Relaxed structures from a DFT study of these cases:
- an O vacancy with 2 N in place of 2 O beside it near the interface of amorphous HfO2 on amorphous Al2O3
- an O vacancy near the interface of amorphous HfO2 on amorphous Al2O3

They can include metastable forms and reference structures, such as a clean host or a free molecule. Learned potentials proposed many of the starting structures, and made any amorphous part.

A periodic cell (Al52Hf40N2O155), relaxed in r2SCAN:
249
Lattice="11 0 0 0 11 0 0 0 23.3476" pbc="T T T"
Al 7.796 5.737 0.009
Al 3.315 7.161 0.02
O 0.762 4.514 0.149
Hf 0.064 6.553 0.24
Hf 1.192 9.488 0.346
Hf 4.705 2.312 0.448
O 2.425 0.16 0.548
O 9.68 3.088 0.518
O 3.77 5.452 0.528
O 7.121 7.252 0.659
Hf 8.179 1.846 0.818
Hf 4.519 9.996 0.964
O 10.072 8.238 1.148
Hf 8.078 8.943 1.084
O 1.754 7.591 1.175
O 4.426 7.832 1.325
O 8.595 10.98 1.474
O 7.501 4.975 1.61
O 0.982 1.933 1.677
Hf 5.377 5.826 1.842
O 6.319 9.824 1.784
O 4.423 1.156 2.012
O 5.083 3.763 1.955
O 10.217 5.67 2.034
Hf 0.069 3.768 2.139
O 0.916 9.813 2.373
O 7.077 1.77 2.637
Hf 2.346 0.71 2.746
O 3.473 9.939 2.676
O 1.672 4.403 2.992
Hf 2.912 8.009 3.077
Hf 10.689 8.254 3.143
O 8.434 9.012 3.165
O 3.932 6.299 3.329
Hf 8.439 5.264 3.364
Hf 7.357 10.876 3.362
O 9.541 3.479 3.528
O 6.597 6.459 3.506
Hf 5.271 2.622 3.666
O 1.222 7.115 3.698
O 3.443 1.835 4.106
O 9.434 6.957 4.202
O 7.069 3.967 4.343
O 1.237 0.817 4.422
O 8.94 0.507 4.471
Hf 2.577 5.162 4.547
O 4.491 4.248 4.557
Hf 7.47 7.944 4.744
O 6.336 9.728 4.722
Hf 8.373 2.47 5.019
O 3.205 8.462 4.997
O 10.786 9.097 4.974
O 6.429 1.545 5.151
Hf 10.744 0.063 5.463
O 1.86 3.52 5.507
Hf 5.752 5.553 5.546
O 7.777 6.024 5.709
O 5.737 7.556 5.865
O 4.147 0.243 6.046
Hf 4.622 9.28 6.045
Hf 2.584 1.601 6.052
O 10.25 2.025 6.113
O 1.391 6.087 6.067
Hf 10.53 7.198 6.134
O 10.093 5.122 6.152
O 8.558 8.615 6.249
O 3.85 5.644 6.622
O 4.274 2.779 6.781
O 1.372 10.999 6.817
O 8.133 3.174 6.868
Hf 0.692 4.173 7.005
Hf 5.598 1.262 7.223
O 6.309 5.009 7.445
O 0.9 8.2 7.379
O 9.862 10.624 7.413
O 7.669 0.835 7.543
Hf 8.413 5.091 7.482
Hf 7.882 9.84 7.617
Hf 2.581 6.97 7.693
O 5.843 10.141 7.673
O 1.609 2.451 7.784
O 9.534 6.921 7.883
O 3.691 8.709 7.883
Hf 9.42 1.76 8.032
Hf 4.634 4.169 8.218
O 10.14 3.757 8.355
Hf 0.616 9.965 8.388
O 1.484 5.378 8.455
O 3.842 0.862 8.577
O 5.851 2.629 8.865
O 4.067 5.947 9.231
O 10.982 0.879 9.349
O 8.371 9.234 9.392
Hf 4.293 10.087 9.451
Hf 2.146 1.72 9.63
O 3.234 3.533 9.587
O 8.387 5.398 9.581
O 2.092 10.412 9.728
O 8.794 2.203 9.89
Hf 9.409 7.324 9.887
O 10.979 8.678 9.94
O 2.267 7.318 10.039
O 5.761 8.542 9.958
Hf 2.257 5.201 10.32
O 5.876 0.064 10.392
Hf 9.731 4.005 10.357
O 0.903 3.69 10.499
Hf 4.442 7.306 10.748
Hf 5.506 2.172 10.856
O 10.558 5.984 10.949
Hf 7.213 9.67 11.088
O 3.656 1.452 11.173
O 3.611 9.099 11.234
Hf 10.13 0.955 11.302
O 5.176 4.031 11.343
Hf 1.484 8.985 11.38
O 8.297 7.79 11.481
O 1.23 1.449 11.628
O 8.292 0.231 11.778
N 9.982 2.88 12.08
O 3.335 5.932 12.056
O 5.867 6.709 12.096
O 10.969 10.151 12.112
Al 0.808 3.175 12.249
O 6.522 1.963 12.612
Al 2.742 1.217 12.707
Al 5.27 5.137 12.693
Al 10.737 6.186 12.706
O 1.061 7.455 12.799
Al 7.385 7.224 12.934
O 0.843 4.847 13.039
O 6.85 9.093 12.997
O 2.136 10.448 13.216
Al 8.146 1.382 13.312
O 2.255 2.906 13.347
O 9.038 6.034 13.373
O 4.255 0.677 13.627
Al 2.589 6.66 13.568
O 9.838 0.764 13.699
N 6.566 4.531 13.797
Al 0.334 10.698 13.861
O 3.512 8.163 13.985
Al 5.667 1.584 14.139
Al 8.276 4.506 14.176
Al 3.612 10.028 14.24
O 8.624 2.791 14.42
O 4.438 5.737 14.358
O 7.038 0.489 14.544
Al 6.848 9.729 14.646
Al 1.589 4.105 14.658
O 6.779 7.293 14.74
O 0.901 1.21 14.885
Al 10.252 2.133 14.918
Al 4.9 7.487 14.945
O 2.013 5.859 15.08
Al 5.49 4.495 15.217
O 10.836 9.655 15.206
O 10.878 3.856 15.3
O 5.178 9.467 15.255
O 5.235 2.678 15.517
O 8.222 9.193 15.642
O 3.137 10.84 15.773
O 8.454 5.225 15.876
Al 8.202 7.342 15.925
Al 2.235 1.365 16.018
O 2.436 3.215 15.986
O 9.998 7.092 16.14
O 9.734 1.226 16.365
Al 10.288 5.201 16.433
Al 9.337 10.433 16.36
Al 0.079 8.462 16.482
O 4.294 7.221 16.602
Al 2.353 6.277 16.812
O 5.878 4.888 16.943
Al 4.337 10.287 17.015
O 1.647 7.932 17.147
Al 5.564 2.304 17.259
O 0.771 5.524 17.346
O 7.286 2.853 17.439
Al 7.657 4.685 17.395
O 7.356 7.156 17.494
O 8.043 0.012 17.617
O 5.403 0.617 17.568
Al 8.588 1.677 17.59
O 10.357 9.676 17.631
O 2.557 1.55 17.732
Al 2.576 3.384 17.778
Al 5.591 7.551 17.764
O 3.217 5.155 17.929
O 9.64 4.403 17.968
O 5.485 9.255 17.96
O 2.949 10.074 18.197
O 4.445 3.135 18.453
Al 4.923 4.949 18.496
Al 6.747 10.352 18.605
Al 2.11 8.664 18.693
O 1.196 3.524 18.936
Al 0.21 5.025 19.01
O 7.657 5.16 19.122
Al 2.697 0.513 19.246
O 9.192 2.072 19.174
O 5.314 6.574 19.172
Al 10.691 10.377 19.229
Al 7.988 7.05 19.281
O 0.862 0.642 19.519
O 9.698 6.999 19.525
O 7.562 8.94 19.463
Al 8.854 3.865 19.619
O 0.699 9.013 19.698
O 3.07 7.923 19.939
O 1.112 6.272 19.956
O 6.706 0.456 20.113
Al 0.997 2.299 20.196
O 2.752 1.987 20.303
O 5.366 4.447 20.298
Al 3.98 3.208 20.408
O 9.465 10.782 20.404
Al 8.28 1.284 20.539
Al 0.007 7.582 20.464
O 3.796 10.652 20.529
O 10.311 4.257 20.558
Al 2.693 6.316 20.773
O 7.862 3.059 20.88
Al 5.741 6.119 20.991
O 7.251 7.051 21.002
O 2.982 4.537 21.12
Al 3.984 8.899 21.145
Al 7.237 8.798 21.18
Al 5.29 0.329 21.27
O 5.078 2.264 21.443
O 5.651 9.405 21.593
Al 6.403 3.511 21.656
O 4.328 6.978 21.72
O 0.482 2.409 21.911
Al 9.553 10.638 22.149
O 0.092 8.104 22.181
O 8.494 1.027 22.321
Al 10.391 3.875 22.354
O 6.421 5.126 22.419
O 1.947 6.351 22.424
O 8.39 9.323 22.435
O 9.453 5.549 22.732
O 3.108 8.972 22.779
Al 2.516 4.568 22.901
O 0.089 10.963 22.907
O 5.173 0.421 23.048
O 2.83 2.804 23.237
Al 1.351 1.548 23.285
O 6.64 2.745 23.312

A periodic cell (Al52Hf40N2O155, charge +1, net moment 1 μB), relaxed in r2SCAN:
249
Lattice="11 0 0 0 11 0 0 0 23.3476" pbc="T T T"
Al 3.325 7.156 0.008
O 0.774 4.512 0.145
Hf 0.073 6.55 0.225
Hf 1.203 9.482 0.367
Hf 4.713 2.312 0.454
O 9.692 3.073 0.508
O 3.777 5.449 0.524
O 2.428 0.15 0.567
O 7.16 7.268 0.612
Hf 8.19 1.839 0.82
Hf 4.535 9.987 0.956
Hf 8.108 8.939 1.096
O 1.777 7.577 1.151
O 10.118 8.254 1.158
O 4.442 7.831 1.316
O 8.624 10.984 1.493
O 7.49 4.981 1.576
O 0.995 1.925 1.688
O 6.344 9.83 1.767
Hf 5.356 5.826 1.862
O 4.418 1.187 2.029
O 5.084 3.773 1.968
O 10.219 5.681 2.032
Hf 0.081 3.765 2.139
O 0.963 9.764 2.411
O 7.08 1.768 2.654
O 3.507 9.956 2.664
Hf 2.357 0.713 2.775
O 1.671 4.378 3.008
Hf 2.907 8.031 3.055
Hf 10.693 8.213 3.174
O 8.443 8.999 3.178
Hf 8.429 5.258 3.312
O 3.92 6.31 3.328
Hf 7.389 10.875 3.353
O 9.548 3.484 3.527
O 6.612 6.462 3.514
Hf 5.259 2.636 3.677
O 1.244 7.087 3.685
O 3.445 1.839 4.149
O 9.401 6.928 4.241
O 7.098 4.001 4.358
O 8.93 0.548 4.512
O 1.227 0.838 4.454
O 4.482 4.244 4.596
Hf 2.546 5.21 4.566
O 6.329 9.761 4.709
Hf 7.428 7.946 4.759
O 3.151 8.574 4.955
O 10.756 9.099 4.984
Hf 8.366 2.516 5.053
O 6.411 1.614 5.209
Hf 10.732 0.061 5.477
O 1.866 3.541 5.556
Hf 5.668 5.573 5.634
O 5.69 7.609 5.841
O 7.685 6.096 5.858
O 1.233 6.06 6.048
Hf 4.585 9.314 6.02
O 4.146 0.305 6.081
Hf 2.573 1.637 6.108
O 10.234 2.07 6.184
O 9.957 5.093 6.204
Hf 10.393 7.183 6.188
O 8.531 8.613 6.284
O 3.736 5.908 6.389
O 1.354 0.013 6.844
O 8.05 3.165 6.935
O 4.289 2.874 7.001
Hf 0.593 4.148 6.983
Hf 5.619 1.296 7.203
O 0.816 8.183 7.375
O 9.837 10.616 7.428
O 6.178 5.034 7.55
Hf 8.303 5.099 7.539
O 7.667 0.808 7.606
Hf 2.513 6.945 7.609
Hf 7.851 9.811 7.681
O 5.809 10.16 7.668
O 1.528 2.447 7.825
O 3.616 8.714 7.852
O 9.461 6.893 7.983
Hf 9.39 1.75 8.076
O 10.05 3.778 8.416
O 1.394 5.375 8.424
Hf 0.585 9.938 8.38
O 3.777 0.881 8.602
Hf 4.749 4.043 8.616
O 5.942 2.464 8.988
O 3.937 5.938 9.159
O 10.931 0.823 9.395
Hf 4.256 10.074 9.382
O 8.354 9.184 9.453
Hf 2.108 1.695 9.628
O 3.068 3.552 9.694
O 8.314 5.401 9.698
O 2.058 10.392 9.729
O 5.73 8.507 9.868
O 8.812 2.189 9.996
Hf 9.364 7.364 9.963
O 10.945 8.674 9.963
O 2.199 7.323 10.111
Hf 2.048 5.238 10.305
O 5.853 0.007 10.375
Hf 9.623 4.027 10.373
O 0.741 3.627 10.527
Hf 4.384 7.298 10.65
Hf 5.568 1.984 10.945
O 10.639 5.979 10.911
O 5.311 4.008 11.047
O 3.668 1.448 11.211
O 3.615 9.102 11.18
Hf 7.087 9.552 11.172
Hf 10.125 0.842 11.333
Hf 1.512 8.967 11.361
O 8.226 7.718 11.646
O 1.214 1.423 11.658
O 8.258 0.179 11.793
O 5.824 6.707 11.942
O 3.393 5.81 11.992
O 10.951 10.102 12.12
N 10.026 2.881 12.191
Al 0.891 3.148 12.269
Al 5.215 5.116 12.451
Al 2.752 1.169 12.726
O 6.505 1.97 12.724
Al 10.861 6.163 12.672
O 1.147 7.423 12.797
Al 7.377 6.671 12.917
O 0.978 4.832 12.978
O 6.433 9.382 12.965
O 2.14 10.401 13.181
Al 8.103 1.227 13.341
O 9.222 5.907 13.329
O 2.308 2.859 13.362
N 6.766 4.846 13.537
Al 2.676 6.587 13.532
O 4.236 0.637 13.685
O 9.857 0.73 13.662
O 3.545 8.124 13.939
Al 0.359 10.649 13.858
Al 8.428 4.47 14.104
Al 5.656 1.483 14.222
O 8.681 2.751 14.249
Al 3.602 9.966 14.233
O 4.525 5.74 14.256
O 7.066 0.455 14.626
O 6.84 7.376 14.632
Al 6.806 9.676 14.637
Al 1.662 4.06 14.664
O 0.907 1.175 14.866
Al 10.293 2.093 14.888
Al 4.936 7.51 14.909
Al 5.679 4.623 15.055
O 2.098 5.805 15.06
O 10.902 3.835 15.228
O 10.838 9.633 15.201
O 5.38 2.855 15.32
O 5.153 9.435 15.315
O 8.234 9.209 15.605
O 8.479 5.161 15.802
O 3.034 10.72 15.754
Al 8.229 7.399 15.891
Al 2.233 1.29 16.029
O 2.469 3.148 15.98
O 10.005 7.078 16.113
O 9.687 1.222 16.311
Al 9.347 10.419 16.344
Al 10.306 5.181 16.395
Al 0.098 8.448 16.482
O 4.375 7.218 16.575
O 5.944 4.9 16.849
Al 2.364 6.253 16.796
Al 4.358 10.287 16.956
O 5.298 0.739 17.147
Al 5.567 2.408 17.1
O 1.674 7.913 17.127
O 0.78 5.506 17.304
O 7.306 2.846 17.359
Al 7.712 4.651 17.352
O 7.396 7.187 17.458
Al 8.563 1.648 17.573
O 10.375 9.678 17.62
O 8.057 10.975 17.624
O 2.523 1.513 17.735
Al 2.603 3.35 17.77
Al 5.634 7.61 17.756
O 9.646 4.378 17.914
O 3.238 5.155 17.901
O 5.559 9.334 17.99
O 3.006 10.054 18.197
O 4.474 3.148 18.365
Al 4.96 4.969 18.421
Al 2.145 8.651 18.677
Al 6.914 10.227 18.699
O 1.209 3.524 18.914
Al 0.218 5.032 18.991
O 9.18 2.058 19.142
O 7.677 5.131 19.073
O 5.37 6.584 19.135
Al 2.72 0.493 19.245
Al 10.722 10.368 19.231
Al 8.033 6.982 19.272
O 9.756 6.898 19.478
O 7.677 8.854 19.52
O 0.89 0.625 19.55
Al 8.874 3.843 19.598
O 0.713 8.983 19.667
O 1.157 6.255 19.924
O 3.102 7.913 19.925
O 6.729 0.432 20.073
Al 1.035 2.303 20.19
O 5.393 4.44 20.237
O 2.794 1.999 20.258
Al 4.021 3.215 20.377
Al 0.035 7.547 20.44
O 9.481 10.781 20.392
Al 8.297 1.279 20.534
O 10.329 4.236 20.534
O 3.814 10.647 20.533
Al 2.723 6.304 20.761
O 7.889 3.051 20.874
Al 5.749 6.091 20.967
O 7.293 6.977 21.005
O 3.021 4.528 21.114
Al 4.006 8.891 21.137
Al 7.274 8.716 21.235
Al 5.312 0.321 21.257
O 5.113 2.251 21.404
Al 6.424 3.489 21.647
O 5.691 9.385 21.557
O 4.353 6.968 21.705
O 0.51 2.404 21.905
Al 9.571 10.631 22.141
O 0.082 8.075 22.153
O 8.493 1.008 22.317
Al 10.404 3.865 22.345
O 6.407 5.099 22.4
O 1.962 6.341 22.403
O 8.425 9.308 22.444
O 9.461 5.53 22.719
O 3.127 8.967 22.769
Al 2.529 4.562 22.89
O 0.099 10.95 22.912
O 5.169 0.419 23.036
O 2.843 2.796 23.23
Al 1.365 1.542 23.294
O 6.648 2.731 23.309
Al 7.79 5.736 23.315

A periodic cell (Al52Hf40N2O155, charge +2), relaxed in r2SCAN:
249
Lattice="11 0 0 0 11 0 0 0 23.3476" pbc="T T T"
Al 7.804 5.732 0.006
Al 3.314 7.161 0.035
O 0.763 4.51 0.152
Hf 0.069 6.549 0.24
Hf 1.199 9.485 0.347
Hf 4.706 2.297 0.451
O 9.681 3.088 0.522
O 3.772 5.453 0.54
O 2.434 0.155 0.562
O 7.117 7.243 0.66
Hf 8.184 1.843 0.822
Hf 4.518 9.993 0.985
O 10.074 8.237 1.145
Hf 8.079 8.932 1.078
O 1.753 7.593 1.19
O 4.422 7.834 1.342
O 8.593 10.975 1.481
O 7.505 4.972 1.608
O 0.979 1.925 1.675
Hf 5.39 5.823 1.832
O 6.322 9.81 1.797
O 4.436 1.147 2.024
O 5.089 3.758 1.956
O 10.218 5.666 2.037
Hf 0.067 3.756 2.13
O 0.923 9.82 2.377
Hf 2.345 0.706 2.744
O 7.101 1.774 2.67
O 3.483 9.938 2.715
O 1.688 4.392 2.959
Hf 2.925 8.009 3.098
Hf 10.706 8.254 3.128
O 8.448 9.012 3.163
O 3.956 6.302 3.348
Hf 7.376 10.867 3.343
Hf 8.454 5.27 3.351
O 9.543 3.48 3.53
O 6.609 6.467 3.506
Hf 5.273 2.62 3.663
O 1.234 7.108 3.702
O 3.447 1.829 4.112
O 9.446 6.965 4.201
O 7.071 3.984 4.345
O 1.23 0.837 4.417
O 8.931 0.515 4.494
Hf 2.574 5.154 4.506
O 4.485 4.237 4.56
Hf 7.481 7.951 4.739
O 6.358 9.749 4.745
Hf 8.368 2.483 5.013
O 10.803 9.107 4.965
O 3.208 8.425 5.051
O 6.415 1.589 5.202
Hf 10.742 0.071 5.444
O 1.849 3.527 5.498
Hf 5.754 5.563 5.508
O 7.782 6.039 5.705
O 5.749 7.568 5.869
Hf 2.58 1.619 6.035
O 1.393 6.084 6.045
Hf 4.64 9.296 6.04
O 4.145 0.258 6.079
O 10.261 2.041 6.125
O 10.093 5.129 6.141
Hf 10.528 7.211 6.109
O 8.584 8.62 6.242
O 3.86 5.646 6.613
O 1.383 0.02 6.812
O 4.252 2.796 6.808
O 8.149 3.185 6.878
Hf 0.694 4.195 6.987
Hf 5.603 1.294 7.214
O 6.301 5.015 7.423
Hf 8.401 5.11 7.45
O 0.908 8.205 7.363
O 9.872 10.645 7.408
O 7.676 0.861 7.583
Hf 2.604 6.979 7.596
Hf 7.886 9.866 7.583
O 5.844 10.159 7.692
O 1.605 2.476 7.796
O 9.541 6.923 7.874
O 3.689 8.718 7.894
Hf 9.435 1.778 8.02
Hf 4.629 4.205 8.209
O 10.148 3.793 8.362
O 1.492 5.433 8.447
Hf 0.632 9.974 8.352
O 3.85 0.895 8.63
O 5.849 2.664 8.877
O 4.037 5.994 9.245
O 10.994 0.874 9.363
O 8.371 9.265 9.366
Hf 4.291 10.093 9.435
Hf 2.144 1.735 9.619
O 3.232 3.56 9.607
O 8.373 5.415 9.576
O 2.094 10.415 9.731
Hf 9.431 7.374 9.847
O 8.858 2.23 9.929
O 10.992 8.697 9.922
O 5.763 8.542 9.988
O 2.26 7.33 10.213
Hf 9.691 4.068 10.315
Hf 2.232 5.23 10.298
O 5.86 0.085 10.423
O 0.877 3.7 10.516
Hf 5.452 2.175 10.829
Hf 4.431 7.327 10.787
O 10.564 6.007 10.918
Hf 7.212 9.688 11.045
O 3.616 1.482 11.205
Hf 10.155 0.94 11.295
O 3.634 9.141 11.254
O 5.192 4.03 11.357
O 8.308 7.82 11.445
Hf 1.504 9.02 11.358
O 1.197 1.477 11.668
O 8.27 0.284 11.754
N 10.007 2.948 12.128
O 3.371 5.886 12.132
O 5.881 6.673 12.134
O 10.932 10.165 12.094
Al 0.854 3.23 12.266
Al 2.714 1.21 12.728
O 6.465 2.035 12.671
Al 5.149 5.137 12.679
Al 10.716 6.216 12.666
O 0.989 7.506 12.82
Al 7.393 7.299 12.888
O 0.868 4.915 13.045
O 6.88 9.113 12.978
O 2.106 10.419 13.214
Al 8.097 1.343 13.266
O 9.011 6.047 13.311
O 2.269 2.931 13.367
Al 2.455 6.68 13.524
O 4.222 0.634 13.631
O 9.83 0.797 13.661
N 6.527 4.438 13.835
Al 0.312 10.684 13.851
O 3.49 8.096 13.971
Al 5.62 1.518 14.16
O 8.67 2.877 14.162
Al 8.318 4.601 14.156
Al 3.591 9.976 14.237
O 4.602 5.663 14.416
O 7.041 0.488 14.531
Al 6.846 9.726 14.631
Al 1.618 4.1 14.688
O 6.825 7.22 14.691
O 0.902 1.193 14.881
Al 10.273 2.137 14.884
Al 4.908 7.469 14.94
O 2.124 5.828 15.072
O 5.184 9.405 15.185
O 10.796 9.654 15.195
O 10.878 3.857 15.271
Al 5.454 4.392 15.328
O 5.23 2.615 15.543
O 8.196 9.188 15.643
O 3.137 10.794 15.778
O 8.453 5.189 15.853
Al 8.2 7.356 15.928
Al 2.234 1.329 16.035
O 2.446 3.184 15.997
O 9.994 7.083 16.119
O 9.653 1.253 16.291
Al 10.297 5.198 16.436
Al 9.32 10.431 16.36
Al 0.076 8.464 16.482
O 4.3 7.194 16.593
Al 2.391 6.275 16.821
O 5.891 4.856 16.979
O 1.649 7.926 17.137
Al 4.3 10.277 17.069
Al 5.572 2.267 17.313
O 0.789 5.516 17.321
O 7.29 2.838 17.42
Al 7.682 4.679 17.415
O 7.356 7.114 17.481
O 8.048 0.002 17.621
O 5.407 0.583 17.575
Al 8.586 1.668 17.602
O 10.362 9.692 17.619
O 2.572 1.521 17.741
Al 2.588 3.359 17.797
Al 5.591 7.526 17.771
O 9.629 4.407 17.949
O 3.236 5.13 17.926
O 5.488 9.232 17.934
O 2.927 10.06 18.223
O 4.453 3.11 18.472
Al 4.931 4.926 18.536
Al 6.75 10.329 18.609
Al 2.093 8.641 18.707
O 1.188 3.514 18.918
Al 0.22 5.028 19.007
O 7.658 5.139 19.138
O 9.197 2.069 19.174
O 5.322 6.559 19.182
Al 10.686 10.372 19.236
Al 2.682 0.502 19.28
Al 7.99 7.026 19.293
O 0.85 0.642 19.523
O 9.708 6.964 19.504
O 7.562 8.911 19.452
Al 8.86 3.857 19.638
O 0.679 8.997 19.694
O 1.124 6.272 19.945
O 3.073 7.917 19.945
O 6.708 0.445 20.106
Al 0.98 2.304 20.2
O 2.736 1.99 20.309
O 5.362 4.436 20.316
Al 3.971 3.198 20.445
O 9.455 10.772 20.404
Al 8.28 1.273 20.547
Al -0.001 7.565 20.467
O 3.792 10.65 20.54
O 10.328 4.247 20.551
Al 2.696 6.315 20.789
O 7.865 3.047 20.888
Al 5.742 6.112 21.013
O 7.26 7.037 21.011
O 2.977 4.535 21.131
Al 7.243 8.787 21.178
Al 3.985 8.893 21.154
Al 5.296 0.314 21.278
O 5.081 2.249 21.455
O 5.656 9.398 21.575
Al 6.408 3.498 21.669
O 4.329 6.975 21.731
O 0.477 2.405 21.917
O 0.088 8.093 22.177
Al 9.559 10.63 22.151
O 8.5 1.019 22.328
Al 10.396 3.871 22.358
O 6.421 5.115 22.43
O 1.947 6.351 22.435
O 8.392 9.315 22.434
O 9.459 5.542 22.726
O 3.112 8.969 22.788
Al 2.518 4.565 22.916
O 0.1 10.956 22.901
O 5.18 0.403 23.057
O 2.833 2.798 23.239
Al 1.354 1.542 23.285
O 6.642 2.734 23.323
